First-principles data

compound  symmetry  method  mixing enthalpy with respect to Pmn21 Li2CdGeO4 and Pmn21 Li2CdSiO4 [meV/atom]
monoclinic Cd2GeLi4O8Si  Pm  LDA  1.813